First-principles data

## α-quartz SiO2 (P3221), interstitial Au, charge 0, spin 1/2, about C1 symmetry, nucleus: O with 2 Si at 1.62 to 1.70 Å, 2.58 Å from the atom with the most spin
r²SCAN on HSE06 geometries results
remark: this charge is never the stable one
eQV_zz/h at the ¹⁷O nucleus: -4.55 MHz
site spin magnetisation (Voronoi-cell integration): 0.153 electrons

## monoclinic HfO2 (P21/c), interstitial Cu, charge +2, spin 1/2, about Ci symmetry, nucleus: O with 1 Cu at 1.90 Å and 3 Hf at 2.14 to 2.20 Å, 1.9 Å from the atom with the most spin, mean of 2 alike
r²SCAN on HSE06 geometries results
eQV_zz/h at the ¹⁷O nucleus: -3.54 MHz
site spin magnetisation (Voronoi-cell integration): 0.104 electrons

## θ-aluminum(III) oxide, aluminum vacancy, charge -1, spin 1, on the Al site with 4 O at a mean 1.77 Å, about C2h symmetry, nucleus: O with 4 Al at 1.80 to 2.05 Å, 2.62 Å from the atom with the most spin, mean of 4 alike
r²SCAN on HSE06 geometries results
eQV_zz/h at the ¹⁷O nucleus: -0.91 MHz
site spin magnetisation (Voronoi-cell integration): 0.035 electrons

## indium gallium zinc oxide (P2/m, no. 10), phosphorus-on-oxygen substitution, Ga and Zn ordered in rows, charge 0, spin 1/2, on the O site with 2 Ga and 2 Zn at a mean 2.03 Å, about Cs symmetry, nucleus: O with 1 Zn at 1.97 Å and 3 In at 2.15 to 2.17 Å, 3.03 Å from the atom with the most spin
r²SCAN on HSE06 geometries results
remark: this charge is never the stable one
eQV_zz/h at the ¹⁷O nucleus: 1.16 MHz
site spin magnetisation (Voronoi-cell integration): 0.050 electrons

## beta-gallium sesquioxide (C2/m, no. 12), vacancy–hydrogen complex (V_Ga–H_i), charge -1, spin 1/2, on the Ga site with 4 O at a mean 1.84 Å, about Cs symmetry, nucleus: O with 4 Ga at 1.87 to 2.09 Å, 2.74 Å from the atom with the most spin, mean of 2 alike
r²SCAN on HSE06 geometries results
eQV_zz/h at the ¹⁷O nucleus: -2.18 MHz
site spin magnetisation (Voronoi-cell integration): 0.031 electrons

## zinc monoxide, copper–vacancy complex (Cu_Zn–V_Zn), charge +1, spin 2, about C1 symmetry, nucleus: O with 1 Cu at 1.82 Å and 2 Zn at 1.95 Å, 1.82 Å from the atom with the most spin
r²SCAN on HSE06 geometries results
remark: the ground state is unsure; sensitive to the k-mesh
eQV_zz/h at the ¹⁷O nucleus: -3.29 MHz
site spin magnetisation (Voronoi-cell integration): 0.379 electrons

## monoclinic ZrO2 (P21/c), interstitial H next to interstitial O, charge 0, spin 1/2, about C1 symmetry, nucleus: O with 3 Zr at 2.04 to 2.13 Å, 2.38 Å from the atom with the most spin
r²SCAN on HSE06 geometries results
remark: this charge is never the stable one
eQV_zz/h at the ¹⁷O nucleus: 0.83 MHz
site spin magnetisation (Voronoi-cell integration): 0.081 electrons

## bixbyite diindium trioxide, magnesium–vacancy complex (Mg_In–V_In), charge 0, spin 1, on the In site with 6 O at a mean 2.18 Å and the In site with 6 O at a mean 2.19 Å, about C1 symmetry, nucleus: O with 1 O at 1.21 Å, 1.21 Å from the atom with the most spin
r²SCAN on HSE06 geometries results
eQV_zz/h at the ¹⁷O nucleus: -9.53 MHz
site spin magnetisation (Voronoi-cell integration): 0.908 electrons

## hafnium(IV) silicate (I41/amd, no. 141), hafnium–oxygen divacancy (V_Hf–V_O), charge -3, spin 1/2, about Cs symmetry, nucleus: O with 1 Si at 1.63 Å and 2 Hf at 2.19 to 2.28 Å, 1.63 Å from the atom with the most spin
DFT-HSE06 results
remark: the sign means little, as η is near 1
eQV_zz/h at the ¹⁷O nucleus: 3.35 MHz
quadrupole asymmetry parameter: 0.95

## ordered Hf0.5Zr0.5O2 (Pc, no. 7), copper-on-hafnium substitution, polar orthorhombic phase, Hf and Zr in alternate (001) planes, charge -2, spin 1/2, about C1 symmetry, nucleus: O with 2 Zr at 1.95 to 2.05 Å and 1 Cu at 2.21 Å, 2.21 Å from the atom with the most spin
r²SCAN on HSE06 geometries results
remark: the sign means little, as η is near 1
eQV_zz/h at the ¹⁷O nucleus: 1.04 MHz

## rutile germanium(IV) oxide, germanium–oxygen divacancy (V_Ge–V_O), charge -1, spin 1/2, about Cs symmetry, nucleus: O with 2 Ge at 1.90 to 1.91 Å, with the most spin
r²SCAN on HSE06 geometries results
eQV_zz/h at the ¹⁷O nucleus: -10.9 MHz
site spin magnetisation (Voronoi-cell integration): 0.776 electrons

## anatase titanium(IV) oxide, iron-on-titanium substitution, charge +2, spin 2, about Cs symmetry, nucleus: O with 1 Fe at 1.90 Å and 2 Ti at 2.16 to 2.33 Å, 1.9 Å from the atom with the most spin
r²SCAN on HSE06 geometries results
remark: a lower, rearranged state exists
eQV_zz/h at the ¹⁷O nucleus: -10.7 MHz
site spin magnetisation (Voronoi-cell integration): 0.814 electrons